Computed values

With HSE06 on r2SCAN geometries, we obtain for an O atom (bonded to 1 In, 2 Ga and 1 Zn; 2.79 Å from the defect) at an O vacancy holding one H (charge +1; as H on metal; the missing O was bonded to 2 Ga and 1 Zn; nearest metals Ga at 1.8 Å, Ga at 2.0 Å, Zn at 2.7 Å, Zn at 2.9 Å and Zn at 3.2 Å) in amorphous phase of InGaZnO<sub>4</sub> (3 K/ps quench) (remark: such values missed their lab check; a learned potential made the glass) a NQCC C_Q for ¹⁷O of 2.39 MHz.